{"formula": "indium(III) phosphide", "sg": "F-43m, cubic", "case": "ordered alloy with Mg substituting for 1 of 8 In atoms, neutral In7MgP8 cell of symmetry F-43m, in shear on (111) along [11-2], other stresses relaxed", "xc": "r2SCAN meta-GGA", "distance between the In-P neighbours that the load stretches most (at 0% shear strain) [Å]": 2.572, "distance between the In-P neighbours that the load stretches most (at 1.4% shear strain) [Å]": 2.573, "distance between the In-P neighbours that the load stretches most (at 3.5% shear strain) [Å]": 2.575, "distance between the In-P neighbours that the load stretches most (at 7% shear strain) [Å]": 2.579, "distance between the In-P neighbours that the load stretches most (at 10.5% shear strain) [Å]": 2.584, "distance between the In-P neighbours that the load stretches most (at 14% shear strain) [Å]": 2.589}